First-principles data

formula & symmetry & case & theory & surface energy averaged over both terminations [J m⁻²] & tensile surface stress averaged over both faces and all in-plane directions [N/m] \\
\hline
orthorhombic Cu1 S1 Sc3 & Cmcm & (001) slab, ScCu termination above Sc and, on the other side, Sc termination above S & r2SCAN & 1.34 & 0.2 \\
hexagonal Ca5 Sb3 & P6$_3$/mcm & (10-11) slab, CaSb termination above Ca and, on the other side, Ca termination above Sb & r2SCAN+rVV10 & 0.83 & -0.1 \\
orthorhombic Ba1 Fe1 O5 Sr2 & Immm & (013) slab, FeO termination above O and, on the other side, O termination above SrO & r2SCAN & 0.88 & 0.0 \\
tetragonal Au2 Cu1 Mg2 Sc2 Zn1 & P-4m2 & (001) slab, ScMg termination above CuAu and, on the other side, AuZn termination above ScMg & r2SCAN & 1.43 & 1.3 \\
tetragonal Fe1 O7 Rh1 Sr3 & I4mm & (103) slab, O termination above Sr and, on the other side, FeO termination above O & r2SCAN & 1.38 & -0.7 \\
tetragonal Ba1 P2 Pd2 & P4/mmm & (100) slab, BaPd termination above PdP$_2$ and, on the other side, PdP$_2$ termination above BaPd & r2SCAN & 1.18 & 0.5 \\
tetragonal Hg4 Mg1 S5 & I-4m2 & (001) slab, a half layer of Hg termination above S, Hg, S, Hg, S and Mg and, on the other side, a half layer of Hg termination above S, Hg, S and Mg & r2SCAN+rVV10 & 0.31 & 0.2 \\
monoclinic Sc5 Se8 & C2/m & (001) slab, 2 Se termination above 3 Sc and, on the other side, Se termination above Se and 2 Sc & r2SCAN+rVV10 & 0.60 & -0.1 \\